DFT results

Ba2Pt2Pd2As3 [I-4m2] / DFT (PBEsol) / electronic density of states near the Fermi level (within about 0.2 eV) 0.441 states/eV per atom / VRH shear modulus G 37.78 GPa / E_Hill 100.7 GPa / elastic stiffness constant C11 144.7 GPa / elastic stiffness constant C12 72.68 GPa / elastic stiffness constant C13 76.35 GPa
Mn6ZnSn [P-6m2] / AM05 (remark: not the ground state) / electronic density of states near the Fermi level (within about 0.2 eV) 1.583 states/eV per atom / near-EF spin polarization 52.80 % / highest spin moment of any atom 1.288 Bohr magnetons
V2C [I4/mcm] / DFT (LDA) / electronic density of states near the Fermi level (within about 0.2 eV) 0.475 states/eV per atom
trigonal BaSi2, uniaxial [11-20] strain of +1.6%, laterally clamped / DFT (PBEsol) / electronic density of states near the Fermi level (within about 0.2 eV) 0.383 states/eV per atom / avg. Fermi velocity vF 5.910 10⁵ m/s / E_strained − E_unstrained 2.303 meV atom⁻¹ / uniaxial stress σ (positive in tension) 1.681 GPa
Ta2SnS4Se2 [P3m1] / DFT (LDA) / electronic density of states near the Fermi level (within about 0.2 eV) 0.711 states/eV per atom
LaPd3B [Pm-3m] / DFT (PBEsol) / electronic density of states near the Fermi level (within about 0.2 eV) 0.859 states/eV per atom
Pt3Al4 [R-3m] / DFT (LDA) / electronic density of states near the Fermi level (within about 0.2 eV) 0.372 states/eV per atom
Zr6FeGaSn [P-6] / mBEEF / electronic density of states near the Fermi level (within about 0.2 eV) 1.080 states/eV per atom
HfV2NiSi2 [R-3m], lattice fixed to that of TiV2NiSi2 / DFT (PBEsol) / electronic density of states near the Fermi level (within about 0.2 eV) 1.034 states/eV per atom
La4Au3Pb [Pmm2], on the lattice of La4Au3Ge / DFT (PBEsol) / electronic density of states near the Fermi level (within about 0.2 eV) 0.944 states/eV per atom / VRH shear modulus G 11.65 GPa / E_Hill 33.42 GPa / isotropic Poisson ratio (VRH) 0.435 / vL (polycrystal) 3.088 km/s / polycrystalline transverse sound velocity 1.050 km/s
HfMoW2Si4 [Pmmm] / hybrid DFT (HSE06) / electronic density of states near the Fermi level (within about 0.2 eV) 0.438 states/eV per atom
Sr2CaRuO6 [I4/m], -2.4% biaxial strain in the (001) plane, other dimensions held / DFT (LDA) / electronic density of states near the Fermi level (within about 0.2 eV) 0.468 states/eV per atom / near-EF spin polarization 45.47 % / highest spin moment of any atom 0.828 Bohr magnetons / E_strained − E_unstrained 14.14 meV atom⁻¹ / average in-plane stress (tensile positive) -7.904 GPa
Rh7Al [Fm-3m], -2.25% biaxial strain in the (001) plane, other dimensions held / DFT (LDA) / electronic density of states near the Fermi level (within about 0.2 eV) 0.925 states/eV per atom
LaMn2GeSi [I4mm], +1% isotropic strain within the (001) plane / MS-PBEl / electronic density of states near the Fermi level (within about 0.2 eV) 0.618 states/eV per atom / near-EF spin polarization -47.98 % / highest spin moment of any atom 2.376 Bohr magnetons / E_strained − E_unstrained 2.021 meV atom⁻¹ / average in-plane stress (tensile positive) 2.035 GPa
In6Ga2N [Fm-3m], lattice fixed to that of Sc6Ga2N / mTASK (remark: doubtful) / electronic density of states near the Fermi level (within about 0.2 eV) 0.242 states/eV per atom
Ti3Mo2Al [P4/mmm], at 12 GPa / hybrid DFT (HSE06) / electronic density of states near the Fermi level (within about 0.2 eV) 0.654 states/eV per atom